{"formula": "InGaZnO4 (R3m) with Se on 1.56% of the O sites (7.7×10²⁰ cm⁻³)", "case": "crystal with Ga and Zn in separate layers, periodic array of neutral dopants, site beside 1 Ga and 3 Zn, at the undoped r2SCAN lattice, site symmetry 3m", "xc": "DFT (r2SCAN)", "remark": "not checked against measurements; another form is close in energy, and other methods may prefer it", "mean Se nearest-neighbour bond length [Å]": 2.340, "smallest first-neighbour distance around selenium [Å]": 2.328, "longest first-neighbour distance around the selenium atom [Å]": 2.376, "off-centre displacement of selenium [Å]": 0.25, "mean undoped-host bond length at the substitution site [Å]": 1.988, "mean stress-free linear lattice strain [%]": 0.389}